Calculated properties

Task: estimate the r²SCAN+rVV10 with HSE06 band edges result for the Zn (0001)/1L-SnSe contact (remark: this method failed a lab check: a barrier's change between two contacts, against spectra).
Answer: electron barrier 0.696 eV and hole barrier 0.849 eV